[PBEsol+D3(BJ)] ZnGaNO in No. 26 (remark: doubtful: it includes the strain energy of another functional's geometry): ΔE_f = -0.98 eV/atom
[LDA] CsLiMoO4 in No. 173 (remark: doubtful: it includes the strain energy of another functional's geometry): ΔE_f = -2.42 eV/atom
[r2SCAN] Ta3IrRh2 in No. 123: ΔE_f = -0.55 eV/atom
[HSE06] Ba2CaRuO6 in No. 225 (remark: not the ground state): ΔE_f = -2.16 eV/atom